First-principles data

Q: What does r2SCAN ΔSCF on r2SCAN+rVV10 geometries give for a surface W atom (bonded to 10 W, and to O of the adsorbate; 0.1 Å above the adsorbate-free surface's top heavy atom) beside reacted W(CO)6 (split into C5O5W (on W) and CO (on W)) on bare W(110) (coverage 0.88 per nm²) (remark: its lab check passed, but had no case like this; other products may be lower)?
A: The binding energy Eb of the tungsten 4f7/2 level with respect to the Fermi energy after calibration to one experimental line is 31.39 eV, the W 4f7/2 core-level shift with respect to the substrate line is 0.00 eV, the initial-state W 4f7/2 chemical shift referenced to the substrate signal is 0.21 eV and the final-state term of ΔEB(W 4f7/2) relative to the substrate peak is -0.21 eV.